{"compound": "LaSbP2", "space_group": "Cm", "method": "SevenNet-0 (machine-learned potential)", "bulk modulus [GPa]": 62}
{"compound": "RuNi2Ga3", "space_group": "P4/mmm", "method": "DFT-PBEsol", "bulk modulus [GPa]": 190}
{"compound": "Sc2Ag2Ti2Se7S", "space_group": "Cm", "method": "PET-OMAD-S (machine-learned potential)", "bulk modulus [GPa]": 68}
{"compound": "CsNa2TaS4", "space_group": "I-42m", "method": "DFT-PBEsol", "bulk modulus [GPa]": 22}